compound & space group & system & functional & remark & result \\
\hline
ZrNbN(101) surface & P4/nmm, #129 & 9.1 Å thick film & HSE06 hybrid DFT & doubtful: it includes the strain energy of another functional's geometry & surface formation energy 2.7 J m⁻² \\
LaWO4 & C2/c, #15 & - & PET-OMAD-S (machine-learned potential) & - & Debye temperature derived from elastic moduli 281.1 K \\
Ti5Si3 & P63/mcm & Re substituting for Si, 1 in 12 & r²SCAN+D3(BJ)-ATM & - & density of states N(E) averaged over approximately E_F ± 0.4 eV 0.712 states/eV per atom \\
HfTiSSe2Te & Pm & - & r²SCAN+D3(BJ) & - & V/N 25 Å³ per atom \\
SrMoO4 & C2/c, #15 & Zr substituting for Mo (Zr_{Mo}), 1 in every 4 substituted & HSE06 hybrid DFT & - & computed largest energy gap near the Fermi level 2.745 eV; computed gap between the highest occupied and lowest unoccupied levels 1.840 eV; total spin magnetic moment of the cell 2 Bohr magnetons; largest on-site spin moment 0.698 Bohr magnetons \\
TiPd6In & P4/mmm, #123 & Mn substituting for Ti (Mn_{Ti}), 1 in every 4 substituted & r²SCAN+rVV10 & - & substitution energy E_sub 1.6 eV \\
Ti2Ni2Al(100) surface & P4/mbm, #127 & 10.1 Å thick film & HSE06 hybrid DFT & - & density of states N(E) averaged over approximately E_F ± 0.2 eV 0.606 states/eV per atom \\
stannite Cu2ZnGeSe4 & I-42m & Re substituting for Cu, 1 in 8 & BEEF-vdW & - & substitution energy E_sub 3.0 eV \\
Ca3Mg2Al7(100) surface & C2/m, #12 & 9.2 Å thick film & PET-MAD-S 1.6 (machine-learned potential) & - & surface formation energy 0.9 J m⁻² \\
InBi & P4/nmm & Al substituting for In, 1 in 16 & PET-OMat-S (machine-learned potential) & - & substitution energy E_sub 0.4 eV \\
TaRhNi4 & F-43m, #216 & neutral Rh on the Ni site (Rh_{Ni}), pure-element reservoirs, 24-atom supercell & MACE-MPA-0 (machine-learned potential) & - & formation energy 0.5 eV \\
CaAu3Zn3 & P6_3/m, #176 & - & PET-OMat-S (machine-learned potential) & - & elastic tensor component C44 25.95 GPa; ν_VRH 0.394; longitudinal sound velocity v_l (polycrystalline) 2.865 km/s; transverse elastic wave velocity in the polycrystal 1.200 km/s; Debye temperature derived from elastic moduli 151.8 K \\
ordered PbS0.2Se0.4Te0.4 & I4mm, #107 & - & DFT-LDA & - & harmonic mean of the directional hole effective masses 0.307 m_0 \\
Ag5Al4 & I4/mmm & (110) surface, 12.3 Å film & HSE06 hybrid DFT & - & electron work function 4.4 eV \\
SrPt4Ga2(001) surface & P4_2/mnm, #136 & 4.0 Å thick film & DFT (PBEsol) & - & density of states N(E) averaged over approximately E_F ± 0.2 eV 0.619 states/eV per atom \\
Sr4Te3Se5 & P1 & - & HSE06 hybrid DFT & - & computed E_gap 1.0 eV \\
SrMg2Bi2(110) surface & C2/m, #12 & 9.0 Å thick film & WC & doubtful: it includes the strain energy of another functional's geometry & surface formation energy 0.5 J m⁻² \\
YAg8Al4 & C2/m, #12 & Zn substituting for Al (Zn_{Al}), 1 in every 8 substituted & HSE06 hybrid DFT & - & substitution energy E_sub 0.2 eV \\
Sc6Bi3SbTe2 & C2, #5 & - & SOGGA & doubtful: it includes the strain energy of another functional's geometry & E_form -0.9 eV atom⁻¹ \\
AgSn4 & P4/nbm, #125 & - & DFT (PBEsol) & - & E_form 0.0 eV atom⁻¹ \\
PuIn(110) surface & P4/mmm, #123 & 8.8 Å thick film & HSE06 hybrid DFT & - & net spin moment 2.9 Bohr magnetons per atom \\
Li4Sc3InTe8 & C2/m, #12 & - & PET-OMAD-S (machine-learned potential) & - & V/N 25 Å³ per atom \\
In4Ga3P3Sb4 & P1, #1 & Mg substituting for In (Mg_{In}) (site 2 of 4), 1 in every 8 substituted & DFT (PBEsol) & doubtful & substitution energy E_sub 0.0 eV \\
Ge2Bi2Se5 & P-3m1, #164 & 2D form, 2 ML & r²SCAN+rVV10 & - & cleaving energy 0.3 J m⁻² \\
CsFeI3 & C2/m, #12 & - & SevenNet-l3i5 (machine-learned potential) & - & E_form -0.9 eV atom⁻¹ \\
ordered In0.4Ga0.4Al0.2P0.8Sb0.2 & Pm, #6 & - & r2SCAN meta-GGA & - & E_form -0.4 eV atom⁻¹ \\
ordered Nb2Se0.75S0.25 & I4mm, #107 & - & GFN1-xTB (tight binding) & doubtful: it relaxed to a cell whose proportions differ from the given one's by over 8% & density of states N(E) averaged over approximately E_F ± 0.4 eV 1.629 states/eV per atom; mixing energy relative to Nb2Se and Nb2S in the P4/nmm structure -3.399 meV/atom \\
K2VBr6 & - & (111)-oriented film, ~12 Å thick, indexed on the ordered crystal's axes, outermost K replaced by Ag & r2SCAN meta-GGA & - & net spin moment 0.1 Bohr magnetons per atom \\
r-TiAl2 & - & Pd substituting for Al (Pd_{Al}) (next to 8 Al and 4 Ti), 6.25% Pd substitution & optB88-vdW & - & density of states N(E) averaged over approximately E_F ± 0.4 eV 0.494 states/eV per atom \\
Hf6PtTe2(10-10) surface & P-62m, #189 & 6.6 Å thick film & rMS-RPBEl & - & computed E_gap 0.0 eV \\
MgLa2Cu2(101) surface & P4/mbm, #127 & 3.5 Å thick film & r2SCAN meta-GGA & - & avg. NN distance r_NN 2.699 Å; z_max − z_min of the slab's atomic positions 2.666 Å; shortest interatomic contact 2.499 Å \\
GeSbTe3 & - & P substituting for Sb (P_{Sb}) in a sheet, 1 in every 8 substituted & r²SCAN+SOC & doubtful: it includes the strain energy of another functional's geometry & substitution energy E_sub 0.9 eV \\